{"formula": "B1 strontium monosulfide", "case": "+1.6% uniaxial strain along [111], other dimensions held", "xc": "DFT-r2SCAN", "avg. NN distance rNN [angstrom]": 3.039, "shortest S nearest-neighbour distance [angstrom]": 3.039, "distance from S to its farthest first-shell neighbor [angstrom]": 3.039}
{"formula": "MgHg3SSe2Te", "sg": "Cm", "case": "+2.4% biaxial strain in the (100) plane, other dimensions held", "xc": "DFT-r2SCAN", "avg. NN distance rNN [angstrom]": 2.622, "shortest Te nearest-neighbour distance [angstrom]": 2.828, "distance from Te to its farthest first-shell neighbor [angstrom]": 2.849}
{"formula": "KInO2", "sg": "R-3m", "case": "on the lattice of KLuO2", "xc": "DFT-r2SCAN", "avg. NN distance rNN [angstrom]": 2.378, "⟨d⟩ from the In site to its 6 NNs [angstrom]": 2.249}
{"formula": "Rb2ZrCl2Br4", "sg": "C2/m", "case": "+2% uniaxial strain along [010], other dimensions held", "xc": "DFT-r2SCAN", "avg. NN distance rNN [angstrom]": 2.762, "shortest Br nearest-neighbour distance [angstrom]": 2.650, "distance from Br to its farthest first-shell neighbor [angstrom]": 2.650}